Calculated properties

SrTeO4 in Pbcn; HSE06 hybrid DFT; calculated electronic band gap 4.44 eV
CuPS (010) in Pnma, 5.3 Å film; DFT (PBEsol); calculated electronic band gap 1.19 eV
VWGe₄ (101) in P4/mmm, 9.1 Å film; HSE06 hybrid DFT; calculated electronic band gap 0.00 eV
In₄GaP₃Sb₂ in Imm2; HSE06 hybrid DFT; calculated electronic band gap 0.46 eV
Ta₅NbMo₆ in Immm; HSE06 hybrid DFT; calculated electronic band gap 0.00 eV
Pt₄NiAg (101) in P4/mmm, 10.7 Å film; HISS; calculated electronic band gap 0.00 eV
rock-salt AgF in Fm-3m; r2SCAN meta-GGA; calculated electronic band gap 0.00 eV [expt.: band gap 2.8 eV]
double perovskite La₂NiTiO₆ (010), 8.3 Å film; HSE06 hybrid DFT; calculated electronic band gap 3.87 eV